DFT results

cubic Ti₆Ga₂O in Fm3̄m, no. 225 by PBEsol0 (remark: doubtful) -> calculated energy band gap 1.08 eV
monoclinic AlSBr in C2/m, no. 12 by GW (G0W0 from r2SCAN) -> calculated energy band gap 5.77 eV